Al1 Fe7 [I4/mmm]
functional: MACE-MPA-0 (machine-learned potential)
remark: without LO-TO splitting
highest-frequency Γ mode without LO–TO splitting: 333 cm⁻¹

O1 P2 Yb4 [I4/mmm]
functional: MACE-MPA-0 (machine-learned potential)
remark: without LO-TO splitting
highest-frequency Γ mode without LO–TO splitting: 420 cm⁻¹